When Li$_2$Pt$_2$ZnGe$_2$ (space group Pmm2, no. 25) is calculated with GGA-PBEsol, the formation energy is -0.53 eV per atom.
When Zr$_2$AsN (space group P6$_3$/mmc, no. 194) is calculated with r²SCAN, the formation energy is -1.54 eV per atom.
When triclinic KCdGeAs2 (space group P-1) is calculated with r2SCAN+rVV10, the formation energy is -0.39 eV per atom.
We ran r²SCAN on K$_2$BeTiO$_4$ (space group P2$_1$, no. 4) and found that its formation energy is -2.69 eV per atom.